We ran r2SCAN+U+rVV10 on monoclinic Cu2AgCs2Br6 (C2/m, no. 12) and found that its nearest neighbours (Cu–Br) is 2.32 Å, its nearest neighbours (Ag–Br) is 2.66 Å and its nearest neighbours (Cs–Br) is 3.67 Å.
When hexagonal AlRhTi (P-62m, no. 189) is calculated with r2SCAN meta-GGA, the permittivity at 633 nm (ε1) is 7.4 and the permittivity at 633 nm (ε2) is 26.
We ran r2SCAN shifted to the HSE06 gap on tetragonal Li2NaAsS4 (I-42m, no. 121) and found that its onset of direct absorption at 1 per μm is 3.67 eV, its computed onset above band gap is 0.64 eV, its onset of direct absorption at 10 per μm is 3.96 eV, its direct absorption at 589 nm is 0.00 per μm and its efficiency of an ideal solar cell 0.5 μm thick by direct absorption is 0.9 %.
When tetragonal YLaO2Te (I4mm, no. 107) is calculated with r2SCAN meta-GGA, the bulk modulus is 78 GPa.
We ran r2SCAN meta-GGA on the 193Ir Mössbauer spectrum of hexagonal InIr2Mg4Si (P-6m2, no. 187) and found that its mean isomer shift against Ir metal is 0.35 mm/s.
We ran r2SCAN meta-GGA on orthorhombic Au2CuHf (Pmmn, no. 59) and found that its nearest neighbours (Hf–Au) is 2.77 Å and its nearest neighbours (Cu–Au) is 2.79 Å.
We ran r2SCAN meta-GGA on rhombohedral Ga17In2 (R-3m, no. 166) and found that its interband ε2 (0.5 eV) is 329, its interband ε2 (0.75 eV) is 163, its interband ε2 (1 eV) is 107, its interband ε2 (1.25 eV) is 77, its interband ε2 (1.5 eV) is 50 and its interband ε2 (2 eV) is 22.
We ran r2SCAN meta-GGA on Ti4InC2Sb (P-6m2) and found that its interband ε2 (3 eV) is 11 and its interband ε2 (5 eV) is 11.
When orthorhombic Cr2Ca3O7 (Cmc21, no. 36) is calculated with r2SCAN+U, the volume is 11.3 Å³ per atom.
When Ir2ZrAl (P4/mmm) is calculated with r2SCAN meta-GGA, the field gradient Vzz (Zr) is -4.55 ×10²¹ V/m², the field gradient's asymmetry (Zr) is 0.00, the quadrupole coupling size (Zr) is 19.4 MHz, the highest NQR line (Zr) is 5.81 MHz, the field gradient Vzz (Al) is -0.44 ×10²¹ V/m² and the field gradient's asymmetry (Al) is 0.00.
When rhombohedral Bi2Ag3K2Cs (R-3m, no. 166) is calculated with r2SCAN+rVV10, the electron effective mass is 0.26 electron masses.
When monoclinic Sr7Ba5 (C2/m, no. 12) is calculated with r2SCAN meta-GGA, the nearest neighbours (Sr–Sr) is 4.21 Å and the nearest neighbours (Ba–Sr) is 4.23 Å.
When orthorhombic InAg5Sr12 (Immm, no. 71) is calculated with r2SCAN meta-GGA, the field gradient Vzz (In) is -6.56 ×10²¹ V/m², the field gradient's asymmetry (In) is 0.71, the quadrupole coupling size (In) is 122 MHz and the highest NQR line (In) is 19.6 MHz.
We ran r2SCAN+rVV10 on Y3AuTe2 (Fddd) and found that its mean Bader charge (Y) is 1.73 e, its mean Bader charge (Au) is -2.24 e and its mean Bader charge (Te) is -1.47 e.
When monoclinic CuS2Cl (P21/c, no. 14) is calculated with r2SCAN+rVV10, the hole density of states mass is 3.5 m_e, the effective density of valence states at 300 K is 1.7e+20 per cm³ and the distance to the next valence band is 0.00 eV.
We ran r2SCAN meta-GGA on monoclinic Pr2OSe2 (P21/c, no. 14) (remark: 4f levels left out) and found that its gap slope with pressure is -15.0 meV/GPa, its computed gap slope with log volume is 1.15 eV, its computed least direct gap slope with log volume is 1.56 eV and its hydrostatic bulk modulus is 76.7 GPa.
When monoclinic HfCuRbSe3 (P21/m, no. 11) is calculated with r2SCAN+rVV10, the distance to the next valence band is 0.33 eV.
When orthorhombic Cr2BiCaO8 (F222, no. 22) is calculated with r2SCAN+U, the states at the Fermi level is 0.14 per eV per atom.
When monoclinic AgPd3Ca6 (P21/m, no. 11) is calculated with r2SCAN meta-GGA, the states at the Fermi level is 0.53 per eV per atom.
We ran r2SCAN+SOC on orthorhombic Eu2Si5N8 (Pmn21, no. 31) and found that its spin magnetisation is 0.90 T.
We ran r2SCAN+rVV10 on Y6Sb2Te3Se (C2/m) and found that its wavelength (dip in reflectance) is 660 nm and its reflectance (dip in reflectance) is 21 %.
We ran r2SCAN+rVV10 on monoclinic NbTeBr3 (P2/c, no. 13) and found that its bulk modulus is 18 GPa.
When aluminogermanate sodalite Al3Li4Ge3O12Cl is calculated with r2SCAN meta-GGA, the gap slope with pressure is 99.6 meV/GPa, the computed gap slope with log volume is -5.49 eV, the computed least direct gap slope with log volume is -5.50 eV and the hydrostatic bulk modulus is 55.1 GPa.
When Ti5Zn (P-62m) is calculated with r2SCAN meta-GGA, the mean Bader basin volume (Ti) is 16.0 Å³ and the mean Bader basin volume (Zn) is 19.8 Å³.
When tetragonal Zn3Rh4W (P4/mmm, no. 123) is calculated with r2SCAN meta-GGA, the bulk modulus is 222 GPa.
When orthorhombic In6Pd6Ba (Immm, no. 71) is calculated with r2SCAN meta-GGA, the mean Bader basin volume (Ba) is 23.8 Å³, the mean Bader basin volume (Pd) is 19.3 Å³ and the mean Bader basin volume (In) is 19.7 Å³.
When rhombohedral Sc7BCl12 (R3, no. 146) is calculated with r2SCAN meta-GGA, the elastic constant (C11) is 65.1 GPa, the elastic constant (C12) is 16.7 GPa, the elastic constant (C13) is 16.3 GPa, the elastic constant (C33) is 68.0 GPa, the elastic constant (C44) is 25.4 GPa and the elastic constant (C14) is 4.4 GPa.
We ran r2SCAN meta-GGA on tetragonal IrCa2H5 (I4mm, no. 107) and found that its cohesive energy with spin-orbit coupling is 3.50 eV/atom.
When CdSb-type zinc monoantimonide is calculated with r2SCAN meta-GGA, the mean Bader basin volume (Zn) is 17.5 Å³ and the mean Bader basin volume (Sb) is 31.4 Å³.
When monoclinic PbSiH2F8 (C2/m, no. 12) is calculated with r2SCAN+rVV10, the computed band gap is 5.31 eV.
When V3AuC (Pm-3m) is calculated with r2SCAN meta-GGA, the formation energy is -0.38 eV per atom.
When triclinic C6H3CsN2O6 (P-1, no. 2) is calculated with r2SCAN+rVV10, the electron effective mass is 3.60 electron masses.